Simulation summary

According to DFT (LDA), CoAl$_5$ (P$\bar{3}$m1) has a near-Fermi-level density of states (DOS, window half-width ≈ 0.2 eV) of 0.444 states/eV per atom, a DOS spin polarization near E$_F$ of -18.43 % and a largest local spin magnetic moment μ$_{spin}$ of 0.635 μ_B.

According to HISS, a (11$\bar{2}$0)-oriented surface of Sc$_2$TeSe (P$\bar{6}$m2) (9.7 Å film) has a near-Fermi-level density of states (DOS, window half-width ≈ 0.2 eV) of 0.408 states/eV per atom.

At the DFT-PBEsol level, the (110) surface of Mo2RhNi (Pmmm) (4.4 Å film) shows a near-Fermi-level density of states (DOS, window half-width ≈ 0.2 eV) of 1.042 states/eV per atom.

At the DFT (r2SCAN) level, a (110) film of Ca$_2$PdAu (about 10 Å thick, with Ba for the outermost Ca) shows a near-Fermi-level density of states (DOS, window half-width ≈ 0.2 eV) of 0.573 states/eV per atom.

At the DFT (r2SCAN) level, the (100) surface of UFe2Si2 (I4/mmm) (3.9 Å film) (remark: doubtful) shows a near-Fermi-level density of states (DOS, window half-width ≈ 0.2 eV) of 0.500 states/eV per atom, a DOS spin polarization near E$_F$ of -33.71 % and a largest local spin magnetic moment μ$_{spin}$ of 2.156 μ_B.

According to PBEsol+SOC, CeHg$_3$ (P6$_3$/mmc) has a near-Fermi-level density of states (DOS, window half-width ≈ 0.2 eV) of 2.640 states/eV per atom, a largest local spin magnetic moment μ$_{spin}$ of 0.662 μ_B and a maximum absolute local orbital moment of 0.718 μ_B.

At the hybrid DFT (HSE06) level, a (100) film of WMo (about 8 Å thick, with Ta for the outermost Mo) shows a near-Fermi-level density of states (DOS, window half-width ≈ 0.2 eV) of 0.624 states/eV per atom.

At the MVS level, the (001) surface of TaPt (Pmma) (5.0 Å film) shows a near-Fermi-level density of states (DOS, window half-width ≈ 0.2 eV) of 0.916 states/eV per atom.

At the HSEsol level, the (11-20) surface of Ti3VCN3 (R3m) (5.9 Å film) shows a near-Fermi-level density of states (DOS, window half-width ≈ 0.2 eV) of 0.358 states/eV per atom.

At the SOGGA level, a (100)-oriented surface of BaAuAl$_2$Ge (I4mm) (6.6 Å film) shows a near-Fermi-level density of states (DOS, window half-width ≈ 0.2 eV) of 0.459 states/eV per atom.

According to vdW-DF3-opt2, a (0001) film of Au$_3$Cu (about 12 Å thick ({0001} on the underlying hexagonal axes)) (remark: doubtful) has a near-Fermi-level density of states (DOS, window half-width ≈ 0.2 eV) of 0.322 states/eV per atom.

According to TASK, a (001)-oriented surface of MgAgF$_4$ (P2$_1$/c) (10.8 Å film) has a near-Fermi-level density of states (DOS, window half-width ≈ 0.2 eV) of 0.678 states/eV per atom.

According to DFT-PBEsol, a (100)-oriented surface of ZrIrAs (Imm2) (4.1 Å film) has a near-Fermi-level density of states (DOS, window half-width ≈ 0.2 eV) of 0.830 states/eV per atom.

At the hybrid DFT (HSE06) level, a (110)-oriented surface of MoCu$_4$ (I4/mmm) (7.2 Å film) shows a near-Fermi-level density of states (DOS, window half-width ≈ 0.2 eV) of 0.459 states/eV per atom.

At the hybrid DFT (HSE06) level, a (110)-oriented surface of PdNi$_2$Al$_3$ (P4/mmm) (8.2 Å film) (remark: doubtful) shows a near-Fermi-level density of states (DOS, window half-width ≈ 0.2 eV) of 0.320 states/eV per atom.

At the hybrid DFT (HSE06) level, a (10$\bar{1}$0)-oriented surface of MnNi$_3$Zn$_2$ (P$\bar{3}$m1) (7.0 Å film) shows a near-Fermi-level density of states (DOS, window half-width ≈ 0.2 eV) of 0.254 states/eV per atom, a DOS spin polarization near E$_F$ of 6.02 % and a largest local spin magnetic moment μ$_{spin}$ of 4.224 μ_B.

According to hybrid DFT (HSE06), the (001) surface of WRh2 (I41/amd) (17.2 Å film) has a near-Fermi-level density of states (DOS, window half-width ≈ 0.2 eV) of 0.517 states/eV per atom.

According to SCAN+rVV10, CaLaS2 (P4/mmm) has a near-Fermi-level density of states (DOS, window half-width ≈ 0.2 eV) of 0.300 states/eV per atom and an average electron speed at the Fermi level of 7.663 10⁵ m/s.

According to DFT (LDA), a (110)-oriented surface of Zr$_3$InC (C2/m) (8.4 Å film) has a near-Fermi-level density of states (DOS, window half-width ≈ 0.2 eV) of 0.869 states/eV per atom.

According to DFT (r2SCAN), a (010)-oriented surface of MgSc$_5$N$_6$ (C2/m) (14.2 Å film) has a near-Fermi-level density of states (DOS, window half-width ≈ 0.2 eV) of 0.332 states/eV per atom.

According to optB86b-vdW, a (110)-oriented surface of Rh$_5$InAl$_4$ (P4/mmm) (8.4 Å film) has a near-Fermi-level density of states (DOS, window half-width ≈ 0.2 eV) of 0.461 states/eV per atom.

According to WC, a (110) film of Mg$_3$RhCu$_2$ (about 9 Å thick, with Ag for the outermost Mg) (remark: doubtful) has a near-Fermi-level density of states (DOS, window half-width ≈ 0.2 eV) of 0.414 states/eV per atom.

According to r2SCAN+rVV10, a (11$\bar{2}$0)-oriented surface of BaCaNi$_4$Ge$_2$ (P$\bar{6}$m2) (6.1 Å film) (remark: doubtful) has a near-Fermi-level density of states (DOS, window half-width ≈ 0.2 eV) of 0.639 states/eV per atom.

According to DFT (LDA), a (110)-oriented surface of MgZr$_2$Mo (P4/mmm) (4.8 Å film) has a near-Fermi-level density of states (DOS, window half-width ≈ 0.2 eV) of 1.009 states/eV per atom.

According to HISS, a (110)-oriented surface of ZrTa$_3$Ga$_2$ (Fmm2) (4.5 Å film) has a near-Fermi-level density of states (DOS, window half-width ≈ 0.2 eV) of 0.541 states/eV per atom.

At the DFT (LDA) level, a (010)-oriented surface of HfIn$_2$ (Cmmm) (20.2 Å film) shows a near-Fermi-level density of states (DOS, window half-width ≈ 0.2 eV) of 0.418 states/eV per atom.

At the rVV10 level, a (110)-oriented surface of B2 VRu (Pm$\bar{3}$m) (8.4 Å film) shows a near-Fermi-level density of states (DOS, window half-width ≈ 0.2 eV) of 1.130 states/eV per atom.

At the r2SCAN+rVV10 level, MnRu$_5$Ga$_4$ (P4/mmm) shows a near-Fermi-level density of states (DOS, window half-width ≈ 0.2 eV) of 0.657 states/eV per atom, a DOS spin polarization near E$_F$ of 30.16 % and a largest local spin magnetic moment μ$_{spin}$ of 3.270 μ_B.

According to hybrid DFT (HSE06), Y$_4$Zn$_3$Sn (R$\bar{3}$m) has a near-Fermi-level density of states (DOS, window half-width ≈ 0.2 eV) of 0.505 states/eV per atom.

At the HSE06+D3(BJ) level, a sheet of LuHCl (R$\bar{3}$m) (2 layers) shows a near-Fermi-level density of states (DOS, window half-width ≈ 0.2 eV) of 0.112 states/eV per atom.

At the hybrid DFT (HSE06) level, a (100) film of YbAu$_2$Si$_2$ (about 11 Å thick) shows a near-Fermi-level density of states (DOS, window half-width ≈ 0.2 eV) of 0.342 states/eV per atom.

At the hybrid DFT (HSE06) level, a (110)-oriented surface of YSc$_2$Pd$_3$ (P4/mmm) (4.7 Å film) shows a near-Fermi-level density of states (DOS, window half-width ≈ 0.2 eV) of 0.507 states/eV per atom.